DFT results

Q: What does r2SCAN+rVV10 give for NF<sub>3</sub> adsorbed on OH-terminated amorphous Al<sub>2</sub>O<sub>3</sub> (7.2 OH nm⁻²) (0.90 intact molecules per nm²) (remark: not checked against measurements; one small patch, and a learned potential made the glass; the surface is metastable, as it has a lower form)?
A: The adsorption energy (negative if bound) is -0.40 eV.

Task: estimate the rev-vdW-DF2//r2SCAN+rVV10 result for RuCp2 adsorbed on fluorinated rutile SnO2(110), with 4.7 terminal F and 4.7 bridging F per nm² (coverage 0.78 per nm², intact) (remark: not checked against measurements; the gap nearly closes, so it's sensitive to the cell and method; depends on the slab's thickness).
Answer: adsorption energy (negative if bound) -1.49 eV

Q: What does ωB97M-V//r2SCAN+rVV10 give for SiHMe(OEt)2 adsorbed on α-cristobalite SiO2(101) with 4.9 single silanols per nm² (0.61 intact molecules per nm²) (remark: the same calculation in r2SCAN+rVV10 missed its lab check)?
A: The adsorption energy (negative if bound) is -1.06 eV.

Q: What does rev-vdW-DF2//r2SCAN+rVV10 give for NH<sub>2</sub> on Si(111) whose top Si atoms each carry one H (0.87 intact molecules per nm²) (remark: not checked against measurements; at best metastable, as a reacted form is lower in r2SCAN+rVV10; a bond of the surface opens)?
A: The adsorption energy (negative if bound) is -1.34 eV.

Task: estimate the RPBE result for NO adsorbed on the clean TiN(100) surface (0.86 intact molecules per nm²) (remark: the same calculation in r2SCAN+rVV10 missed its lab check).
Answer: adsorption energy (negative if bound) -1.29 eV

Q: What does RPA@PBEsol//r2SCAN+rVV10 give for CO adsorbed on Ru(0001), with a full layer of H in fcc hollows (coverage 0.99 per nm², intact) (remark: not checked against measurements)?
A: The adsorption energy (negative if bound) is -0.28 eV.

Task: estimate the RPA@PBEsol//r2SCAN+rVV10 result for EtOH adsorbed on hydroxylated monoclinic ZrO2(-111), with 4.5 bridging OH per nm² (0.75 intact molecules per nm²) (remark: not checked against measurements; a bond of the surface opens).
Answer: adsorption energy (negative if bound) -1.18 eV

Q: What does rev-vdW-DF2 give for chd adsorbed on Si-terminated tetragonal MoSi2(112) (chd: 1,3-cyclohexadiene) (remark: this method missed its lab check)?
A: The adsorption energy (negative if bound) is -2.00 eV and the formation energy (against CH4(g) and H2(g)) is 4.55 eV.

Q: What does ωB97M-V//r2SCAN+rVV10 give for ZnEt2 adsorbed on 4H-SiC(0001), with one OH on each top Si atom (0.56 intact molecules per nm²) (remark: not checked against measurements; an idealized termination)?
A: The adsorption energy (negative if bound) is -0.53 eV.

Q: What does RPBE-D3//r2SCAN+rVV10 give for AlCl₃ adsorbed on the bare a-HfO₂ surface (a = amorphous) (non-dissociative adsorption, θ = 0.84 nm⁻²) (remark: not checked against measurements; one small patch, and a learned potential made the glass; counts from the monomer, though the vapour can be largely dimers)?
A: The adsorption energy (negative if bound) is -3.03 eV.

Q: What does ωB97M-V//r2SCAN+rVV10 give for EtSH adsorbed on a free monolayer of WSe2 (0.66 intact molecules per nm²) (remark: not checked against measurements)?
A: The adsorption energy (negative if bound) is -0.39 eV.

Q: What does r2SCAN+rVV10//rev-vdW-DF2 give for NH<sub>3</sub> on F-precovered Mo(110) (7.1 F/nm²) (in-plane cell area 1.12 nm²) (remark: the same calculation in rev-vdW-DF2 missed its lab check on clean surfaces)?
A: The adsorption energy (negative if bound) is -1.22 eV and the change in adsorption energy from the clean surface (positive if weaker) is -0.01 eV.

Task: estimate the ωB97M-V//r2SCAN+rVV10 result for adsorbed HfF<sub>4</sub> on a-Si<sub>2</sub>N<sub>2</sub>O with coverages of 1.7 nm⁻² NH<sub>2</sub>, 3.4 nm⁻² OH and 3.4 nm⁻² NH (0.85 intact molecules per nm²) (remark: not checked against measurements; one small patch, and a learned potential made the glass; the surface is metastable, as it has a lower form).
Answer: adsorption energy (negative if bound) -1.92 eV

Q: What does RPBE-D3//r2SCAN+rVV10 give for pyridine adsorbed on bare rutile TiO2(110) (0.87 intact molecules per nm²) (remark: depends on the slab's thickness)?
A: The adsorption energy (negative if bound) is -1.35 eV.

Task: estimate the optB88-vdW//rev-vdW-DF2 result for NO on O-precovered Ir(111) (9.7 O/nm²) (in-plane cell area 1.03 nm²) (remark: the same calculation in rev-vdW-DF2 missed its lab check on clean surfaces; the layer rearranges into a higher form than its reference, and a lower one may exist; the search may have missed a lower arrangement of the layer).
Answer: adsorption energy (negative if bound) -1.40 eV and change in adsorption energy from the clean surface (positive if weaker) 0.75 eV

Task: estimate the rev-vdW-DF2 result for CF<sub>2</sub> adsorbed on the clean Cu(100) surface (0.99 intact molecules per nm²) (remark: the same calculation in r2SCAN+rVV10 missed its lab check).
Answer: adsorption energy (negative if bound) -1.65 eV

Q: What does RPBE//rev-vdW-DF2 give for atomic Cl adsorbed on Al-terminated θ-CuAl2(001) precovered with 3.4 CH3CH(CH2)CH3 per nm² (in-plane cell area 1.46 nm²) (remark: the same calculation in rev-vdW-DF2 missed its lab check on clean surfaces; the surface itself rearranges)?
A: The adsorption energy (negative if bound) is -3.17 eV and the change in adsorption energy from the clean surface (positive if weaker) is 0.41 eV.

Q: What does r2SCAN+rVV10 give for Zr(NMe2)4 adsorbed on bare Ni(111) (1.20 intact molecules per nm²) (remark: this method missed its lab check)?
A: The adsorption energy (negative if bound) is -3.14 eV.

Q: What does rev-vdW-DF2 give for surface-bound AlCl on aluminum-terminated Al<sub>3</sub>Ta(110) (remark: this method missed its lab check; some starts fell apart, so it may be short-lived)?
A: The adsorption energy (negative if bound) is -1.48 eV and the formation energy (against Al(s), HCl(g) and H2(g)) is -1.09 eV.

Q: What does RPBE-D3//r2SCAN+rVV10 give for SiH4 adsorbed on zinc-blende ZnS(110), with one H2S for each top Zn, a third of them split into SH and H (coverage 0.82 per nm², intact) (remark: not checked against measurements; the surface is metastable, as it has a lower form)?
A: The adsorption energy (negative if bound) is -0.24 eV.

Q: What does RPBE//rev-vdW-DF2 give for Ru(Me-amd)2(CO)2 adsorbed on Ru/Si-terminated CsCl-type RuSi(110) (Me-amd: N,N'-dimethylacetamidinate) (remark: the same calculation in rev-vdW-DF2 missed its lab check)?
A: The adsorption energy (negative if bound) is 0.34 eV and the formation energy (against Ru(s), CH4(g), NH3(g), H2O(g) and H2(g)) is 15.59 eV.

Task: estimate the r2SCAN+rVV10 result for O3 adsorbed on bare Si0.5Ge0.5(100), with buckled dimers (p(2×2)) (coverage 0.82 per nm², intact) (remark: this method missed its lab check; one random arrangement of the alloy; at best metastable, as a reacted form is lower in r2SCAN+rVV10).
Answer: adsorption energy (negative if bound) -4.51 eV

Task: estimate the RPBE//rev-vdW-DF2 result for HCOOH adsorbed on Rh(211) precovered with 1.7 hfac per nm² (1.78 nm² cell, hfac: hexafluoroacetylacetonate) (remark: the same calculation in rev-vdW-DF2 missed its lab check on clean surfaces; the search may have missed a lower arrangement of the layer).
Answer: adsorption energy (negative if bound) -0.33 eV

Q: What does RPA@PBEsol//r2SCAN+rVV10 give for ZrCl<sub>4</sub> adsorbed on the (0001) face of β-Si<sub>3</sub>N<sub>4</sub> carrying 6.0 × 10¹⁴ cm⁻² NH<sub>2</sub> and 6.0 × 10¹⁴ cm⁻² NH (0.67 intact molecules per nm²) (remark: not checked against measurements)?
A: The adsorption energy (negative if bound) is -1.15 eV.